Simulation summary

r²SCAN+rVV10 run on orthorhombic Ba5 I2 In2 (Cmce), V_I^×, iodine chemical potential at its upper limit finished: formation enthalpy = 3.39 eV
DFT (r2SCAN) run on CaAu4Zn2 (I4/mmm) finished: formation energy per atom = -0.50 eV atom⁻¹
DFT (r2SCAN) run on (1 1 0) orthorhombic Ge1 La1 Zn3 surface (Cmcm) finished: r²SCAN adsorption energy E_ads of molecularly adsorbed NH3 = -0.84 eV
DFT (r2SCAN) run on (1 1 6) tetragonal Al2 In1 Ni5 surface (I4/mmm), nonmagnetic calculation (remark: perhaps lowered by a distortion) finished: surface formation energy = 1.74 J m-2